DFT results

DFT-r2SCAN gives tetragonal LaC2 (001) (space group I4/mmm) (13.1 Å film) a mean distance to the nearest neighbour of 1.714 Å, a distance between the film's outermost nuclei of 11.07 Å and a shortest distance between two atoms of 1.284 Å.
PBE+D3(BJ) predicts that monoclinic NaOH (010) (10.1 Å film) has an electron affinity of 1.5 eV.
LDA (VWN) gives a (111) film of LuGa3 (about 10 Å thick, with Tl for the outermost Ga) a density of states within about 0.2 eV of the Fermi level of 0.468 states/eV per atom.
DFT-PBEsol predicts that a neutral Ba vacancy in BaInBO3F2 (space group P-62c) (48-atom cell) has a net spin moment of the cell of 2 μB and a largest spin moment on one atom of 0.073 μB.
DFT-r2SCAN gives the neutral V_O defect (4-fold site) in Hf2ZrTiO8 (space group I-42m) (24-atom cell) (remark: doubtful: the result may have an error that comes from the set-up or the analysis) a mean outward shift of the defect site's first shell of neighbours of -0.153 Å.
DFT-r2SCAN gives Ti3CrN4 (space group P4/mmm) a net moment of 0.3 μB per atom.
DFT-PBE predicts that CaPbTe2 (space group P4/mmm) has a calculated widest gap near the Fermi level of 1.042 eV and a calculated gap between filled and empty levels of 1.042 eV.
MACE-MPA-0 (machine-learned potential) gives CdZn2S3 (space group I-4m2) an energy of formation of -0.7 eV per atom.
DFT-PBEsol predicts that Ti2CN (001) (space group Pmmn) (6.0 Å film) has a mean distance to the nearest neighbour of 2.009 Å, a distance between the film's outermost nuclei of 4.500 Å and a shortest distance between two atoms of 1.975 Å.
PET-OMat-S (machine-learned potential) predicts that the Zr_Y defect in YAlO3 (space group Imma) (1 in 8) has a substitution energy of 1.9 eV.
DFT-PBE gives C substituting for N (site 3 of 8) in GaAlN2 (space group Pm) (12.5% C) a lattice constant a of 5.529 Å, a lattice constant b of 3.143 Å, a lattice constant c of 10.62 Å, a mean distance from the doped site to its 4 nearest neighbours of 1.999 Å and a change in volume per atom of 1.323 %.
PBE+D3(BJ) predicts that 2H-ZnSe (10-10) (13.8 Å film) has an electron affinity of 3.9 eV. Experimentally, ZnSe (cubic, F-43m) has an electron affinity of 4.09 eV.
DFT-PBEsol gives NbCoPb (110) (space group F-43m) (10.6 Å film) a surface energy of 2.0 J/m².
DFT-PBE gives Al2CS (11-20) (space group R3m) (8.7 Å film) a mean distance to the nearest neighbour of 2.014 Å, a distance between the film's outermost nuclei of 7.383 Å and a shortest distance between two atoms of 1.844 Å.
DFT (LDA) gives the neutral v_B defect (site 2 of 2) in ScVB4 (space group Pmmm) (24-atom cell) a density of states within about 0.4 eV of the Fermi level of 0.335 states/eV per atom.
DFT-PBEsol gives Hf4CN (010) (space group Cmmm) (11.3 Å film) a work function of 3.5 eV.